At the PET-OMAD-S (machine-learned potential) level, HfZrN2 (space group P-6m2) shows a bulk elastic modulus of 236 GPa.
According to PET-MAD-S 1.6+D3(BJ) (machine-learned potential), monoclinic AlAuSSe (space group Cc, no. 9) has a bulk elastic modulus of 34 GPa.
According to GFN1-xTB (tight binding), orthorhombic As$_2$Ga$_5$P$_3$ (space group Imm2, no. 44) has a bulk elastic modulus of 64 GPa.
At the vdW-DF2 level, trigonal IPTi (space group P3m1, no. 156) shows a bulk elastic modulus of 28 GPa.
According to PET-MAD-S 1.6+D3(BJ) (machine-learned potential), monoclinic AsBiF$_2$N$_2$ (space group C2/c, no. 15) has a bulk elastic modulus of 43 GPa.
According to GGA-PBEsol, zinc blende SZn (space group F$\bar{4}$3m, no. 216) has a bulk elastic modulus of 79 GPa. Experiment gives SZn (F-43m) a bulk modulus of 76.5 GPa (sphalerite).
According to GGA-PBEsol, alpha-Fe has a bulk elastic modulus of 226 GPa. In experiments on it, the bulk modulus is 170 GPa (isothermal).
At the GGA-PBE level, rhombohedral InLiO$_2$ (space group R$\bar{3}$m, no. 166) shows a bulk elastic modulus of 94 GPa.
At the rev-vdW-DF2 level, rhombohedral Cl$_2$Hg (space group R$\bar{3}$m, no. 166) shows a bulk elastic modulus of 22 GPa.
According to GGA-PBE, cubic Rb2WCl6 (space group Fm-3m, cubic) (constrained to the Rb2WBr6 lattice) has a bulk elastic modulus of 4 GPa.
At the PET-OMat-S (machine-learned potential) level, In2Ag3Bi2 (space group C2/m) shows a bulk elastic modulus of 50 GPa.
According to GGA-PBEsol, cubic BaS (space group Fm$\bar{3}$m, no. 225) (at the lattice parameters of PbS) has a bulk elastic modulus of 106 GPa. In the lab, unstrained BaS (6-coordinated) shows a bulk modulus of 55.1 GPa.
At the PET-OMat-S+D3(BJ) (machine-learned potential) level, Al6Se5S (space group Cm) shows a bulk elastic modulus of 27 GPa.
At the MACE-MPA-0 (machine-learned potential) level, CsCl-type CaHg (space group Pm-3m) shows a bulk elastic modulus of 31 GPa.
At the PET-MAD-S 1.6 (machine-learned potential) level, MgSnCS (space group R3m) shows a bulk elastic modulus of 55 GPa.
According to WC, tetragonal AlAs$_3$Ga$_2$ (space group I$\bar{4}$m2, no. 119) has a bulk elastic modulus of 70 GPa.
According to PET-OMat-S (machine-learned potential), tetragonal B$_2$GaN$_4$Sc (space group P$\bar{4}$2m, no. 111) has a bulk elastic modulus of 216 GPa.
At the GFN1-xTB (tight binding) level, hexagonal BiSe (space group P6$_3$/mmc, no. 194) shows a bulk elastic modulus of 116 GPa.
At the rigid-ion Morse (force field) level, rhombohedral GeMg$_2$O$_6$Sn (space group R3, no. 146) shows a bulk elastic modulus of 203 GPa.
According to MACE-MPA-0 (machine-learned potential), orthorhombic CoMnNi$_5$Pd (space group Pmm2, no. 25) has a bulk elastic modulus of 181 GPa.
According to PET-OMat-S (machine-learned potential), cubic Ag$_2$Mg$_3$S$_4$ (space group P$\bar{4}$3m, no. 215) has a bulk elastic modulus of 50 GPa.
According to EAM (force field), rhombohedral Au$_3$Co$_2$ (space group R$\bar{3}$m, no. 166) has a bulk elastic modulus of 176 GPa.
At the PET-OMat-S (machine-learned potential) level, trigonal Co$_6$Mn (space group P$\bar{3}$m1, no. 164) shows a bulk elastic modulus of 90 GPa.
At the MACE-MPA-0 (machine-learned potential) level, orthorhombic AgCoPtRu (space group Pmmm, no. 47) shows a bulk elastic modulus of 192 GPa.